Calculated properties

low-quartz SiO2(0001), bare, siloxane-terminated, N atom (in C9H24HfN3; bonded to 2 C and Hf; one of 3 alike) of the adsorbed product of the step Hf(NEtMe)4 → Hf(NEtMe)3* + NEtMe*, adsorbed at a surface density of 0.70 × 10¹⁴ per cm²; PBEsol ΔSCF on r2SCAN+rVV10 geometries (remark: its lab check passed, but had no case like this; the product may have lower forms); binding energy Eb of the nitrogen 1s level with respect to the vacuum level of the surface without adsorbates (calibrated to one measured line): 403.15 eV
model 2 of the amorphous SiO2/amorphous InGaZnO4 heterostructure, added N atom (bonded to 2 Si at 1.67 to 1.69 Å and 1 In at 2.13 Å; 1.7 Å into the amorphous SiO2 from the interface) at an O vacancy with added N (charge -1; 1.7 Å into the amorphous SiO2 from the interface) in a stack; r2SCAN ΔSCF on HSE06 geometries (remark: atoms' shifts narrowly missed their lab check; one small model of the interface); N 1s core-level binding energy referenced to the a-InGaZnO4 VBM (calibrated against one experimental line): 394.52 eV
uncovered (111) face of aluminum, N atom (in C2H6N; bonded to 2 C, and to Al of the surface) of reacted Sn(NMe2)4 (split into C6H18N3Sn (on Al) and C2H6N (on Al)), adsorbed at a surface density of 0.91 × 10¹⁴ per cm²; r2SCAN ΔSCF on r2SCAN+rVV10 geometries (remark: its lab check passed, but had no case like this; other products may be lower); BE(N 1s) relative to the Fermi edge with single-line experimental calibration: 397.52 eV
bare β-Si3N4 (10-10) surface, surface N atom (bonded to 2 Si, and to Si of the adsorbate; level with the adsorbate-free surface's top heavy atom; one of 2 alike) beside reacted SiCl4 (split into Cl2Si (on N) and 2 × Cl (on Si)), adsorbed at a surface density of 0.76 × 10¹⁴ per cm²; HSE06 ΔSCF on r2SCAN+rVV10 geometries (remark: its lab check passed, but had no case like this; other products may be lower); binding energy Eb of the nitrogen 1s level with respect to the vacuum level of the surface without adsorbates (calibrated to one measured line): 403.54 eV; XPS chemical shift of N 1s from the substrate component: -0.05 eV
bare Ir(111), N atom (in a molecule with no bond to the surface; bonded to H and 2 Si) of intact adsorbed SiMe3(NHSiMe3), coverage 0.98 per nm²; r2SCAN ΔSCF on r2SCAN+rVV10 geometries (remark: its lab check passed, but had no case like this; at best metastable, as a reacted form is lower); BE(N 1s) relative to the Fermi edge with single-line experimental calibration: 396.74 eV
bare, unpassivated (100) TiN, surface N atom (bonded to 5 Ti, and to Si of the adsorbate; 0.1 Å above the adsorbate-free surface's top heavy atom) beside the adsorbed product of the step SiCl3* → SiCl2* + Cl* (earlier: Si2Cl6 dissociates at its bond to SiCl3; SiCl3 = trichlorosilyl), adsorbed at a surface density of 0.86 × 10¹⁴ per cm²; PBEsol ΔSCF on r2SCAN+rVV10 geometries (remark: its lab check passed, but had no case like this; the program warned about the relaxation's electronic state; the product may have lower forms); BE(N 1s) relative to the Fermi edge with single-line experimental calibration: 397.49 eV; XPS chemical shift of N 1s from the substrate component: 0.05 eV
uncovered (111) face of copper, N atom (in C6H14N; bonded to 2 C, and to 2 Cu of the surface) of the adsorbed product of the step SiH3(NiPr2) → SiH3* + NiPr2*, adsorbed at a surface density of 1.14 × 10¹⁴ per cm²; r2SCAN ΔSCF on r2SCAN+rVV10 geometries (remark: its lab check passed, but had no case like this; the product may have lower forms); BE(N 1s) relative to the Fermi edge with single-line experimental calibration: 397.28 eV
bare, unpassivated (100) MgO, N atom (bonded to 2 C and W, and to Mg of the surface; one of 2 alike) of intact adsorbed W(NtBu)2(NMe2)2, adsorbed at a surface density of 0.57 × 10¹⁴ per cm²; PBEsol ΔSCF on r2SCAN+rVV10 geometries (remark: its lab check passed, but had no case like this); binding energy Eb of the nitrogen 1s level with respect to the vacuum level of the surface without adsorbates (calibrated to one measured line): 402.57 eV
bare monoclinic-phase HfO2 (001) substrate, N atom (in C10H30N5Ta; bonded to 2 C and Ta, and to Hf of the surface; N-C 1.47 Å, N-Ta 2.32 Å, N-surface Hf 2.16 Å) of reacted Ta(NMe2)5 (split into C8H24N4Ta (on Hf and O) and C2H6N (on Hf)), adsorbed at a surface density of 0.95 × 10¹⁴ per cm²; HSE06 ΔSCF on r2SCAN+rVV10 geometries (remark: its lab check passed, but had no case like this; the surface is metastable, as it has a lower form; includes a rearrangement of the slab; other products may be lower); binding energy Eb of the nitrogen 1s level with respect to the vacuum level of the surface without adsorbates (calibrated to one measured line): 403.65 eV
orthorhombic Hf0.5Zr0.5O2(100) on amorphous SiO2, added N atom (bonded to 1 Zr at 1.95 Å and 2 Hf at 2.00 to 2.59 Å; 0.8 Å into the orthorhombic Hf0.5Zr0.5O2 from the interface) at an O vacancy with added N (charge -1; 0.8 Å into the orthorhombic Hf0.5Zr0.5O2 from the interface) in a stack; PBEsol ΔSCF on HSE06 geometries (remark: atoms' shifts narrowly missed their lab check; one small model of the interface; the alloy is an ordered stand-in); core-level N 1s binding energy (from the valence band maximum of orthorhombic Hf0.5Zr0.5O2, calibrated to one measured line): 393.13 eV
OH-terminated AlN(0001) with H2O replacing OH on one in four of the top Al atoms, N atom (in C2H8N, which has no bond to the surface; bonded to 2 H and 2 C; donating 2 H bonds to O) of reacted HNMe2 (turned into C2H8N (with H from the slab, with no bond to the surface)), adsorbed at a surface density of 1.00 × 10¹⁴ per cm²; r2SCAN ΔSCF on r2SCAN+rVV10 geometries (remark: its lab check passed, but had no case like this; the slab has an unscreened polarization field; the surface is metastable, as it has a lower form; the slab's own field lowers the top's lines by roughly 0.55 eV against the substrate's; other products may be lower); binding energy Eb of the nitrogen 1s level with respect to the vacuum level of the surface without adsorbates (calibrated to one measured line): 406.36 eV; XPS chemical shift of N 1s from the substrate component: 4.57 eV; initial-state part of BE(N 1s) − BE(substrate N 1s): 3.10 eV
uncovered (110) face of tungsten, N atom (bonded to 2 C and Si) of intact adsorbed SiH3(NiPr2), adsorbed at a surface density of 0.88 × 10¹⁴ per cm²; RPBE ΔSCF on r2SCAN+rVV10 geometries (remark: its lab check passed, but had no case like this; partly dissociated, with a bond stretched by over 18%; at best metastable, as a reacted form is lower); BE(N 1s) relative to the Fermi edge with single-line experimental calibration: 398.06 eV